Simulation summary

DFT-r2SCAN gives RuO2 [P42/mnm] (rutile-type structure, in tension along [110], other stresses relaxed) (remark: not checked against measurements; run without spin, though a magnetic state lies lower at the highest stress; in r2SCAN an instability sets in before the peak; the crystal gives way abruptly) an engineering tensile strain at the peak stress of 9.4 %.